According to transition-state theory on r2SCAN+rVV10 (no better than guessing on published processes), the initial uptake of (1-ethyl-1,4-cyclohexadiene)(ethylbenzene)ruthenium with no inhibitor on bare Ru(0001) vs. amorphous Al2O3 with 7.2 F per nm² (precursor at 10 Pa) (remark: this method missed its lab check on sticking probabilities; first steps on ideal surfaces, not a film's selectivity; one patch of a glass that a learned potential made; the limits are for a further step that takes 1 s or no time; the slab has a lower form; this approach missed its lab check on selectivity; uptake on Ru(0001) may be too high; uptake on fluorinated Al2O3 is rough) has a lower limit of log10 of the uptake rate on ruthenium (0001) over that on fluorinated Al2O3 at 150 °C of 0.0 and a log10 uptake-rate ratio Ru(0001) / fluorinated Al2O3, upper limit, at 150 °C of 15.2.